{"formula": "full-Heusler LuPd2Sn", "xc": "DFT (PBEsol)", "bulk modulus B [GPa]": 133}
{"formula": "BeZnS2", "sg": "P-4m2, tetragonal", "xc": "DFT (PBEsol)", "bulk modulus B [GPa]": 88}